crystal & system & method & remark & result \\
\hline
clean (110) surface of molybdenum & reaction IiPr → C9H15N2* + H* (by C-H scission; IiPr = 1,3-diisopropylimidazol-2-ylidene), 10 Pa gas pressure, 1.12 nm² cell & transition-state theory on r2SCAN+rVV10 & this method missed its lab check on sticking probabilities; assumes that the H is carried off & log10(r_net / s⁻¹) per site at 150 °C, competing reactions neglected 4.2; log10(r_net / s⁻¹) per site at 250 °C, competing reactions neglected 4.3; log10(r_net / s⁻¹) per site at 350 °C, competing reactions neglected 4.2; log10(r_net / s⁻¹) per site at 450 °C, competing reactions neglected 4.2 \\
bare Cu(111) & reaction [C4H9S]* + AlCl3 → Cl* + [C4H9S]AlCl2* at a full inhibitor layer of butanethiol (bound by BuSH → C4H9S* + ½ H2; 6.1 per nm²), less one molecule per cell,, 1.48 nm² cell, gas at 10 Pa & transition-state theory on r2SCAN+rVV10 & not checked against measurements; from a constrained structure, not a true saddle; the product can fall back, so it assumes a further step that takes 1 s; the top may be a constrained point on the way into the layer; with estimated vibrations & log10(r_net / s⁻¹) per site at 150 °C, competing reactions neglected -0.8; log10(r_net / s⁻¹) per site at 250 °C, competing reactions neglected -3.0; log10(r_net / s⁻¹) per site at 350 °C, competing reactions neglected -4.5 \\
a-Si₃N₄ slab terminated by NH₂ (4.3 nm⁻²) and NH (4.3 nm⁻²) & reaction N-H* + SiHCl3 → N-SiCl3* + H2, 10 Pa gas pressure, 1.16 nm² cell & transition-state theory on HSE06-D3(BJ)//r2SCAN+rVV10 & r2SCAN+rVV10 missed its lab check on sticking probabilities; includes a surface proton's move; its edge-sharing tetrahedra may be unusually reactive; one patch of a glass that a learned potential made; other bonds change too; the slab has a lower form; with estimated vibrations & log10(r_net / s⁻¹) per site at 150 °C, competing reactions neglected 0.0; log10(r_net / s⁻¹) per site at 250 °C, competing reactions neglected -0.2; log10(r_net / s⁻¹) per site at 350 °C, competing reactions neglected -0.4; log10(r_net / s⁻¹) per site at 450 °C, competing reactions neglected -0.5 \\
amorphous SiO₂ with 4.1 OH/nm² & reaction O-[C4H12NSi]* + HfCp2Me2 → O-Hf(C5H5)2Me* + [C4H12NSi]Me (HfCp2Me2 = bis(cyclopentadienyl)dimethylhafnium) at a full inhibitor layer of bis(dimethylamino)dimethylsilane (bound by SiMe2(NMe2)2 + H* → SiC4H12N* + C2H7N; 2.1 per nm²), less one molecule per cell,, 10 Pa gas pressure, 1.45 nm² cell & transition-state theory on HSE06-D3(BJ)//r2SCAN+rVV10 & not checked against measurements; a higher saddle may lie on the way; from a constrained structure, not a true saddle; one patch of a glass that a learned potential made; the reference layer relaxed to a lower form; the slab has a lower form; with estimated vibrations & log10(r_net / s⁻¹) per site at 150 °C, competing reactions neglected -28.2; log10(r_net / s⁻¹) per site at 250 °C, competing reactions neglected -23.2; log10(r_net / s⁻¹) per site at 350 °C, competing reactions neglected -19.7 \\
amorphous Al2O3 with 7.2 OH per nm² & reaction O-H* + MoCl5 → O-MoCl4* + HCl at a full inhibitor layer of CF3COOH (bound by CF3COOH + OH* → C2O2F3* + H2O; 3.6 per nm²), 1.11 nm² cell, gas at 10 Pa & transition-state theory on r2SCAN+rVV10 & not checked against measurements; one patch of a glass that a learned potential made; the slab has a lower form; with estimated vibrations & log10(r_net / s⁻¹) per site at 250 °C, competing reactions neglected -14.6; log10(r_net / s⁻¹) per site at 400 °C, competing reactions neglected -11.9; log10(r_net / s⁻¹) per site at 550 °C, competing reactions neglected -10.1 \\
clean (110) surface of tungsten & reaction HfCl4 → HfCl3* + Cl* at a full inhibitor layer of (dimethylamino)dimethyl(octyl)silane (bound by SiMe2(nOct)(NMe2) → SiC11H26N* + CH3*; 1.3 per nm²), 10 Pa gas pressure, 1.48 nm² cell & transition-state theory on r2SCAN+rVV10 & not checked against measurements; from a constrained structure, not a true saddle; the product can fall back, so it assumes a further step that takes 1 s; the top may be a constrained point on the way into the layer; with estimated vibrations & log10(r_net / s⁻¹) per site at 150 °C, competing reactions neglected -2.2; log10(r_net / s⁻¹) per site at 250 °C, competing reactions neglected -1.9; log10(r_net / s⁻¹) per site at 350 °C, competing reactions neglected -2.3 \\
amorphous HfO₂ with 6.7 OH/nm² & reaction MoCl5 → MoCl4* + Cl* at a full inhibitor layer of acetic acid (bound by AcOH + OH* → C2H3O2* + H2O; 6.7 per nm²), 10 Pa gas pressure, 1.19 nm² cell & transition-state theory on r2SCAN+rVV10 & not checked against measurements; from a constrained structure, not a true saddle; one patch of a glass that a learned potential made; the final products' energy is unknown; with estimated vibrations & log10(r_net / s⁻¹) per site at 250 °C, competing reactions neglected -38.4; log10(r_net / s⁻¹) per site at 400 °C, competing reactions neglected -30.3; log10(r_net / s⁻¹) per site at 550 °C, competing reactions neglected -25.1 \\
clean (0001) surface of ruthenium & reaction HfCp2Cl2 → Hf(C5H5)2Cl* + Cl* (HfCp2Cl2 = dichlorobis(cyclopentadienyl)hafnium) at a full inhibitor layer of (dimethylamino)trimethylsilane (bound by SiMe3(NMe2) → SiC5H14N* + ½ H2; 1.9 per nm²), less one molecule per cell,, 10 Pa gas pressure, 1.57 nm² cell & transition-state theory on optB88-vdW//r2SCAN+rVV10 & not checked against measurements; from a constrained structure, not a true saddle; the product can fall back, so it assumes a further step that takes 1 s; with estimated vibrations & log10(r_net / s⁻¹) per site at 150 °C, competing reactions neglected 1.2; log10(r_net / s⁻¹) per site at 250 °C, competing reactions neglected 0.8; log10(r_net / s⁻¹) per site at 350 °C, competing reactions neglected -1.4 \\